Computed values

With vdW-DF-C09, we obtain for v_Se^{0} (next to 2 Mg, 3 Na and 1 Zr) in MgNa2Se4Zr (P2/m, monoclinic) (32-atom supercell) a net μ_spin per cell of 0.003 μB and a largest local spin magnetic moment μ_spin of 0.001 μB.
Calculations on v_Ag^{0} in AgO2Rb5Te (P4/mmm, tetragonal) (36-atom supercell) with DD-PBE0 yield a net μ_spin per cell of 1 μB.
Calculations on Fe_Si in petedunnite (CaO6Si2Zn) (C2/c, monoclinic) (1/8 substitution) with DFT (r2SCAN) yield a net μ_spin per cell of 4 μB and a largest local spin magnetic moment μ_spin of 2.994 μB.
Calculations on Ge substituting for Sb in RbSbF3Br (P-1) (1 in 6) with r²SCAN+rVV10 yield a net μ_spin per cell of 1 μB.
Calculations on v_Sc^{0} (site 1 of 2) in CdO6Sc2Sn (R3, rhombohedral) (40-atom supercell) with DFT (r2SCAN) yield a net μ_spin per cell of 3 μB and a largest local spin magnetic moment μ_spin of 0.657 μB.
With r²SCAN+rVV10, we obtain for N_O (site 1 of 3) in O7V3 (Pmmn, orthorhombic) (1/28 substitution) a net μ_spin per cell of 3 μB and a largest local spin magnetic moment μ_spin of 0.632 μB.
With MS-B86bl, we obtain for a neutral F vacancy in ZrVO4F (C2/m) (28-atom cell) a net μ_spin per cell of 1 μB and a largest local spin magnetic moment μ_spin of 0.411 μB.
With rVV10, we obtain for Sb_Ge (next to 6 Se) in GeSSe3Sn (P3m1, trigonal) (1/6 substitution) (remark: doubtful) a net μ_spin per cell of 0.093 μB and a largest local spin magnetic moment μ_spin of 0.008 μB.
With PBE0, we obtain for F_C (site 1 of 3) in 6H-CSi (1/24 substitution) (remark: doubtful) a net μ_spin per cell of 0.500 μB and a largest local spin magnetic moment μ_spin of 0.005 μB.
With MS1, we obtain for Cd_Zr in scheelite-type GeO4Zr (1/4 substitution) a net μ_spin per cell of 2 μB and a largest local spin magnetic moment μ_spin of 0.277 μB.
With SOGGA11, we obtain for v_Cu^{0} in CuF6Ge (P-1, triclinic) (32-atom supercell) a net μ_spin per cell of 5 μB and a largest local spin magnetic moment μ_spin of 1.074 μB.
Calculations on a neutral F vacancy (next to 2 Y) in NaLiY2F8 (Cmcm) (24-atom cell) with r²SCAN+D3(BJ) yield a net μ_spin per cell of 1 μB and a largest local spin magnetic moment μ_spin of 0.074 μB.
With DFT (r2SCAN), we obtain for Si substituting for Al (site 2 of 5) in Ga3Al5N7P (P3m1) (1 in 15) (remark: doubtful) a net μ_spin per cell of 0.914 μB.
Calculations on Ce substituting for Sr (4-fold site) in SrHfO3 (Cmcm) (1 in 8) with DFT (r2SCAN) (remark: doubtful) yield a net μ_spin per cell of 1.542 μB and a largest local spin magnetic moment μ_spin of 1.278 μB.
Calculations on Cd_In in HInO2 (P2_13, cubic) (1/8 substitution) with DFT (r2SCAN) yield a net μ_spin per cell of 1 μB and a largest local spin magnetic moment μ_spin of 0.139 μB.
Calculations on v_Cl^{0} in ClLi (P6_3/mmc, hexagonal) (48-atom supercell) with DFT (PBEsol) yield a net μ_spin per cell of 1 μB and a largest local spin magnetic moment μ_spin of 0.009 μB.
Calculations on Fe_Sn in pyrochlore La2O7Sn2 (1/8 substitution) with DFT (PBEsol) (remark: doubtful: the cell isn't fully relaxed) yield a net μ_spin per cell of 4 μB and a largest local spin magnetic moment μ_spin of 3.252 μB.
Calculations on F_O (next to 1 Si) in HfO8SiTi2 (P2, monoclinic) (1/16 substitution) with DFT (LDA) yield a net μ_spin per cell of 1 μB and a largest local spin magnetic moment μ_spin of 0.453 μB.
Calculations on v_Au^{0} in AuKSe2 (P4/mbm, tetragonal) (32-atom supercell) with DFT (r2SCAN) (remark: doubtful) yield a net μ_spin per cell of 0.326 μB and a largest local spin magnetic moment μ_spin of 0.030 μB.
Calculations on a neutral B vacancy in Al2BP2As (P3m1) (54-atom cell) with r²SCAN+D3(BJ)-ATM yield a net μ_spin per cell of 1 μB and a largest local spin magnetic moment μ_spin of 0.094 μB.
With optPBE-vdW, we obtain for v_Mn^{0} (site 3 of 3) in BaMnO3 (R3m, rhombohedral) (30-atom supercell) a net μ_spin per cell of 5 μB and a largest local spin magnetic moment μ_spin of 2.487 μB.
With r²SCAN+rVV10, we obtain for Zn substituting for In in In2MnZr2S6 (C2/m) (1 in 6) (remark: not the ground state) a net μ_spin per cell of 14 μB and a largest local spin magnetic moment μ_spin of 4.426 μB.
With DFT (PBEsol), we obtain for a neutral F interstitial in Cs2CdNiF6 (Fm-3m) (30-atom cell) (remark: not the ground state) a net μ_spin per cell of 7 μB and a largest local spin magnetic moment μ_spin of 1.802 μB.
Calculations on v_Cr^{0} in B6CrTa2 (P6/mmm, hexagonal) (36-atom supercell) with DFT (r2SCAN) (remark: doubtful) yield a net μ_spin per cell of 6.125 μB and a largest local spin magnetic moment μ_spin of 2.318 μB.